First-principles data

LaOS [Cmce, no. 64] by r²SCAN → G 43 GPa, Young's modulus 111 GPa
Ru2Si [Fm-3m], (110) surface by r²SCAN → surface energy σ 2.07 J/m²
Mg₂TaN₂ (magnesium tantalum nitride) [P3̄m1, no. 164] by r2SCAN+rVV10 → magnetization M 0.00 Bohr magnetons per atom
Zr2ReCN [P4/nmm], spin-orbit: if heavy by the Boltzmann equation for a metal (r2SCAN, scaled by Ziman's formula, with PBEsol's spin-orbit correction) → r2SCAN Ziman electron-phonon resistivity at 77 K, SOC-corrected where applicable 1.84 uOhm cm